Computed values

With RPBE//rev-vdW-DF2, we obtain for the reaction acac* → CH3C(O)CC(CH3)O* + H* on Ru/Si-terminated CsCl-type RuSi(110) (acac: acetylacetonate) (remark: not checked against measurements) a reaction energy with each species adsorbed separately of -0.27 eV.